First-principles data

r2SCAN on HSE06 geometries predicts that Al on Zr's site next to interstitial H in monoclinic ZrO2 (P21/c) (charge -1, spin 1/2, about C1 symmetry, nucleus: Zr with 7 O at 2.08 to 2.25 Å, 3.31 Å from the atom with the most spin) (remark: hardly checked against measurements for such a metal; this charge is never the stable one; the orbital term is left out, and may be large; the isotropic part lacks core polarization; in a test radical the isotropic part was over 25% off the all-electron value) has a ⁹¹Zr anisotropic hyperfine coupling constant b (A∥ = a + 2b) of -4.52 MHz.

hybrid DFT (HSE06) gives Co on Hf's site in HfZrO4 (Pc) (polar orthorhombic phase, Hf and Zr in alternate (001) planes, charge -1, spin 2, about C1 symmetry, nucleus: Zr with 7 O at 2.00 to 2.29 Å, 3.54 Å from the atom with the most spin) (remark: hardly checked against measurements for such a metal; the isotropic part lacks core polarization) a ⁹¹Zr anisotropic hyperfine coupling constant b (A∥ = a + 2b) of -0.39 MHz.